DFT results

We ran HSE06 on the (010) surface of CoTiRhSe4 (space group Cm) (7.0 Å film) and found that its largest spin moment on one atom is 2.374 μB.